Simulation summary

| formula | symmetry | system | theory | remark | direction-averaged surface stress (tensile positive) [N/m] |
|---|---|---|---|---|---|
| tetragonal BaMn₂As₂ | I4/mmm | (001) surface plane, half a plane of Ba termination above As | r²SCAN | The ionisation energy lies outside the usual range, so it may be wrong | -0.1 |
| monoclinic Ag₂NiRhF₈ | P2/m | (010) surface plane, half a plane of NiF₂ termination above Ag | r²SCAN | - | 0.7 |
| monoclinic Ba₈PdO₂ | C2/m | (010) surface plane, 2 Ba termination above Ba₄PdO₂ | r2SCAN+rVV10 | - | 0.3 |
| tetragonal Ca₂ScRh₄As₃ | P4̄m2 | (112) surface plane, As termination above Rh | r²SCAN | - | 1.6 |